Calculated properties

Q: What does DFT-r2SCAN give for GeSiC (space group #8)?
A: The density of states within about 0.4 eV of the Fermi level is 0.096 states/eV per atom.

Q: What does DFT-HSE06 give for Sc_Cr (12-fold site) in Cr23C6 (space group #225) (1-in-23 replacement)?
A: The density of states within about 0.4 eV of the Fermi level is 0.514 states/eV per atom.